Computed values

1. amorphous form of In2O3, O atom (bonded to 4 In; 3.68 Å from the defect) at an O vacancy (charge +2; the missing O was bonded to 3 In; nearest metals In at 2.1 Å, In at 2.2 Å, In at 2.4 Å, In at 2.8 Å and In at 3.3 Å): DFT (r2SCAN) (remark: such values missed their lab check; a learned potential made the glass) quadrupole coupling C_Q of ¹⁷O 1.25 MHz, field-gradient asymmetry η 0.56
2. amorphous In-Zn-O with In:Zn = 1:3, O atom (bonded to 3 In and 1 Zn; 3.85 Å from the defect) at interstitial H (charge -1; as a hydroxyl; nearest metals Zn at 2.5 Å, In at 2.5 Å, Zn at 2.6 Å, In at 2.7 Å and Zn at 2.7 Å): HSE06 on r2SCAN geometries (remark: such values missed their lab check; a learned potential made the glass; it may ionize in a larger cell; metals trap two of the electrons, and in HSE06 such forms are almost never as stable as charge +1) quadrupole coupling C_Q of ¹⁷O -1.84 MHz